Simulation summary

PBE0-D3(BJ) on r2SCAN+rVV10 geometries gives the reaction Si-O + NH3 → Si-NH2 + H-O of one molecule with one Si-O bond in densified a-SiO$_2$ (one site chosen for a low-lying TS, d(Si–O) = 1.65 Å, ∠Si–O–Si = 123°, 4 O on the attacked Si, 2 Si on the leaving O) (remark: the glass is a bond-switching model) a calculated HOMO–LUMO gap at Γ of the initial molecule-free cell of 8.34 eV, a calculated E$_g$ (supercell, Γ, pre-reaction complex) of 7.58 eV, a calculated Γ-point band gap of the cell at the transition state of 7.11 eV and a calculated supercell band gap at Γ in the product state of 7.54 eV.
PBE0-D3(BJ) on r2SCAN+rVV10 geometries gives the reaction Si-O + CH3OH → Si-OCH3 + H-O of one molecule with one Si-O bond in a-SiO$_2$ with OH:Si = 1:6 (Si$_{36}$O$_{75}$H$_6$ cell) (site selected as typical, Si–O distance 1.61 Å, first shell of 4 O for the attacked Si and 2 Si for the leaving O, Si–O–Si = 156°) (remark: the glass is a bond-switching model) a calculated HOMO–LUMO gap at Γ of the initial molecule-free cell of 8.18 eV, a calculated E$_g$ (supercell, Γ, pre-reaction complex) of 7.37 eV, a calculated Γ-point band gap of the cell at the transition state of 7.94 eV and a calculated supercell band gap at Γ in the product state of 7.95 eV.